| formula | space group | theory | remark | enthalpy of mixing ΔH_mix from the P-42m end members Cu2VS4 and Cu2VSe4 [meV atom⁻¹] |
|---|---|---|---|---|
| Cu2VSe2S2 | Cmm2 | DFT (LDA) | doubtful: it includes the strain energy of another functional's geometry | -4.046 |